Ge-H bond cleavage of cluster GeH2(GeH3)-H (Ge model) by H2O(aq) helped by NH3, direct reaction in 1 M etchant without forming an adduct, 3 extra explicit solvent waters; LC-ωPBE-D3(BJ)/SMD//B3LYP-D4 (remark: this method missed its lab check; the change with temperature is unreliable; ωB97M-V's barriers for Ge and SiGe are far above those from measured etch rates); log10 of the Eyring rate constant per bond (s⁻¹) at 80 °C and 1 M etchant: -10.3
reaction of HCl with Sc(OH)F(H2O)–NHSc(OH)2(H2O) (model compound for ScN) that cleaves the Sc–N linkage in aqueous solution, with 3 extra waters treated explicitly, 1 mol L⁻¹ preassembled etchant, metal first coordinates the incoming group; LC-ωPBE-D3(BJ)/SMD//B3LYP-D4 (remark: this method missed its lab check; the change with temperature is unreliable; the metal has fewer neighbors than in many solids, so may react far more easily than its film; the metal may hold too few waters; ωB97M-V's barriers on metals are below measured ones; forms with a further bridge, which can be much lower, were left out); log10(k_Eyring/s⁻¹) per bond at 80 °C with 1 mol/L pre-associated etchant: 5.1
aqueous oxidation of the Si-H bond of Si(OH)-H on an edge of a ten-atom cage cut from silicon and capped with H, as on a (100) face (a cluster model of silicon) by peracetic acid with HF, 3 extra explicit H2O, preassociated etchant at 1 mol/L, multistep oxidation; ωB97M-V/C-PCM//B3LYP-D4 (remark: this method missed its lab check; the change with temperature is unreliable); log10(k_Eyring/s⁻¹) per bond at 80 °C with 1 mol/L pre-associated etchant: -4.6
Si-O bond-breaking step in wet etching of Hf silicate by aqueous H3PO4 (cluster model Si(OH)3-OHf(OH)3), explicit solvation by 3 further H2O, 1 mol dm⁻³ etchant, by an associative mechanism; ωB97M-V/C-PCM//B3LYP-D4 (remark: this method missed its lab check; the change with temperature is unreliable; the metal has fewer neighbors than in many solids, so may react far more easily than its film; the metal may hold too few waters; forms with a further bridge, which can be much lower, were left out); log10 of the Eyring rate constant per bond (s⁻¹) at 80 °C and 1 M etchant: 0.4; log10 of the Eyring rate constant per bond (s⁻¹) at 160 °C and 1 M etchant: 2.6
combined attack of HF and H3O⁺ on a SiH2(GeH3)-OH cluster representing SiGe with Si–O bond rupture in aqueous medium, associative reaction path, 1 M etchant as a preformed complex, 3 added explicit waters; r2SCAN-D4/SMD//B3LYP-D4 (remark: this method missed its lab check; the change with temperature is unreliable); log10(k_Eyring/s⁻¹) per bond at 80 °C with 1 mol/L pre-associated etchant: 4.6
the aqueous cleavage of the Si-O bond of Si(CH3)2-O in the ring Si(CH3)2O(SiH2O)3 (a cluster model of a low-k organosilicate) by water, 3 further explicit waters, in pure water, direct path with no adduct; r2SCAN-D4/SMD//B3LYP-D4 (remark: this method missed its lab check; the change with temperature is unreliable); log10 of the reaction rate per bond in 1/s from the Eyring equation for pure water at 80 °C: -6.2; log10 of the reaction rate per bond in 1/s from the Eyring equation for pure water at 160 °C: -4.5
Si-O bond breaking by F⁻(aq) in SiO2 modeled as a Si(OSiH3)(OH)2-OSiH3 cluster, explicit solvation by 6 further H2O, 1 mol dm⁻³ etchant, by an associative mechanism; PBE0-D3(BJ)/SMD//B3LYP-D4 (remark: this method missed its lab check; the change with temperature is unreliable); log10 of the Eyring rate constant per bond (s⁻¹) at 80 °C and 1 M etchant: 2.3
cleavage of the Si–O bond in the cluster model Si(NH2)3–OSiH3 of silicon oxynitride by OH⁻ and N(CH3)4⁺ in water, associative reaction path, 1 M etchant as a preformed complex, 3 added explicit waters; ωB97M-V/C-PCM//B3LYP-D4 (remark: this method missed its lab check; the change with temperature is unreliable); log10(k_Eyring/s⁻¹) per bond at 80 °C with 1 mol/L pre-associated etchant: 2.6